Computed values

MVS predicts that Li3InAl2S6 (space group I-4) has an effective mass of electrons of 0.53 m_e.
GGA-PBEsol gives Br₂Cs₂I₄NaRh (space group C2/m) (remark: doubtful) an effective mass of electrons of 0.91 m_e.
WC predicts that IrKSe₂ (space group R3̄m) has an effective mass of electrons of 0.30 m_e.
r²SCAN predicts that Sc₂Se₃ (space group R3̄c) has an effective mass of electrons of 1.08 m_e.
GAM predicts that In2Al5P4As3 (space group R3m) (remark: doubtful) has an effective mass of electrons of 0.40 m_e.
GGA-PBEsol predicts that AlGaPSb (space group Pmm2) (remark: doubtful: the gap is so narrow that the bands may be inverted) has an effective mass of electrons of 0.15 m_e.
r²SCAN predicts that HfLa₂O₆Sr (space group R3) has an effective mass of electrons of 0.63 m_e.
r²SCAN gives KAgBr2 (space group P4/nmm) an effective mass of electrons of 0.31 m_e.
LDA predicts that AgScSe₂ (space group P4̄2₁m) has an effective mass of electrons of 0.73 m_e.
HSE gives AlAs₂Ga₃Sb₂ (space group Pmm2) (remark: doubtful) an effective mass of electrons of 0.14 m_e.
vdW-DF-C09 predicts that half-Heusler TiIrAs (space group F-43m) has an effective mass of electrons of 0.60 m_e.
r2SCAN+D4 predicts that As₂CaMg₃N₆ (space group P1) has an effective mass of electrons of 0.30 m_e.
r²SCAN predicts that BaCdSb₂Sr (space group Cmc2₁) has an effective mass of electrons of 0.28 m_e.
GGA-PBEsol predicts that Cd₂K₂STe₂ (space group C2/m) has an effective mass of electrons of 0.18 m_e.
HLE17 predicts that AlB₄P₄Sb (space group I4̄) has an effective mass of electrons of 0.37 m_e.
AK13 gives Cl₆Fr₂GaTl (space group Fm3̄m) an effective mass of electrons of 0.50 m_e.
r2SCAN+D3(BJ) gives AsCl₄Sb₃Te₄ (space group Cm) an effective mass of electrons of 0.55 m_e.
r2SCAN+SOC gives Cs2K2Mg4SbAs3 (space group I4mm) an effective mass of electrons of 0.19 m_e.
r²SCAN gives NbPbRh (space group F4̄3m) an effective mass of electrons of 0.23 m_e.
HSE gives Tl2PbICl3 (space group Cm) an effective mass of electrons of 0.76 m_e.
GGA-PBEsol predicts that PbS₂Se₂Zn₃ (space group Cmm2) has an effective mass of electrons of 0.27 m_e.
HISS+SOC predicts that HgMg2S2Se (space group R3m) has an effective mass of electrons of 0.18 m_e.
r2SCAN+rVV10 predicts that Br₂CdGeO₂Sn (space group Cm) has an effective mass of electrons of 0.50 m_e.
GGA-PBEsol predicts that BaO₆Ta₂ (space group P3̄1m) (remark: doubtful) has an effective mass of electrons of 1.91 m_e.